DFT results

compound & theory & remark & dTS(ad–Mo), shortest, lowest-barrier hop [angstrom] & height above the topmost atom of the clean surface at the saddle point of the lowest-barrier hop [angstrom] & Bader charge in the transition state (TS) of the easiest hop [e] & abs(μ_spin) on the adatom (Hirshfeld, easiest-hop saddle) [μB] \\
\hline
single Ru adatom on the Mo(110) surface whose outermost layer is one-quarter Ta & r2SCAN+rVV10 & the added element's arrangement is assumed & 2.29 & 1.80 & -0.65 & 0.00 \\